With r²SCAN on HSE06 geometries, we obtain for the point defect Os_Ga in InGaZnO4 (No. 10) (Ga and Zn ordered in rows, charge +2, spin 1/2, about Cs symmetry, nucleus: Ga with 4 O at 1.87 to 1.93 Å, 3.19 Å from the atom with the most spin) (remark: the isotropic part lacks core polarization; in a test radical the isotropic part was over 25% off the all-electron value) an isotropic ⁶⁹Ga hyperfine coupling a of -19.9 MHz and an axial ⁶⁹Ga hyperfine coupling b (A∥ = a + 2b) of 0.30 MHz.
With PBEsol ΔSCF on r²SCAN+rVV10 geometries, we obtain for a surface O atom (bonded to H and Si, and to Hf of the adsorbate; level with the adsorbate-free surface's top heavy atom) beside the adsorbed product of the step O-Hf(NEt2)3* → O-Hf(NEt2)(NEtCHMe)* + HNEt2 (earlier: Hf(NEt2)4 binds at O-H and loses NEt2 as HNEt2) on α-cristobalite SiO2(101) slab with single (Q3) silanols at a coverage of 4.9 nm⁻² (adsorption density 0.61 nm⁻²) (remark: its lab check passed, but had no case like this; the product may have lower forms) a core-level O 1s binding energy (from the vacuum level of the adsorbate-free surface, calibrated to one measured line) of 539.54 eV and a core-level O 1s binding-energy shift (relative to the substrate's own line) of 1.59 eV.
With optB88-vdW//rev-vdW-DF2, we obtain for CH3Cl* → CH3* + Cl* on Mo(110) (remark: not checked against measurements) a reaction energy (each species adsorbed separately) of -2.45 eV.
With r²SCAN+rVV10, we obtain for a 180° wall with an (100) wall plane in the polar o-phase (Pca2_1) of HfO2 (with the tetragonal pattern reversed and the polar layers in register, strained across the polar axis by 0% along a and -1.5% along b) a mean bond length of Hf (inside a domain) of 2.137 Å, a mean bond length of Hf (at the wall) of 2.147 Å and a mean bond length of Hf (at the moving wall's transition state) of 2.138 Å.
Calculations on a surface Ru atom (bonded to H, O and 9 Ru, and to B of the adsorbate; 1.0 Å below the adsorbate-free surface's top heavy atom; one of 2 alike) beside reacted B2H6 (split into B2H5 (on Ru) and H (on Ru)) on Ru(0001)-(2×2) with 0.25 ML of O in hcp sites (adsorption density 0.99 nm⁻²) with r²SCAN on r²SCAN+rVV10 geometries (remark: other products may be lower) yield a Bader charge of Ru (ground state) of 0.27 e and a Bader charge of Ru (with the core hole, counting its charge) of -0.05 e.
With r²SCAN-D4/SMD//B3LYP-D4, we obtain for aqueous-phase Si–Cl bond breaking by F⁻ attack on a SiH(SiH3)2–Cl cluster representing silicon after halogen etching (3 additional explicit H₂O, etchant at 1 mol L⁻¹, associative reaction path) (remark: this method missed its lab check) a Gibbs energy of the reactant complex relative to the separated reactants (25 °C) of 32.4 kJ/mol, a Gibbs energy of the intermediate relative to the separated reactants (adduct, 25 °C) of -25.5 kJ/mol and a Gibbs energy of the product complex relative to the separated reactants (25 °C) of -30.9 kJ/mol.
With HSE06-D3//r²SCAN+rVV10, we obtain for hexafluoroacetylacetone (enol) adsorbed on Si(100)-(2×1), with one H on each dimer atom (undissociated, 0.85 molecules/nm²) (remark: not checked against measurements; at best metastable, as a reacted form is lower in r2SCAN+rVV10) an adsorption energy (negative if bound) of -0.37 eV.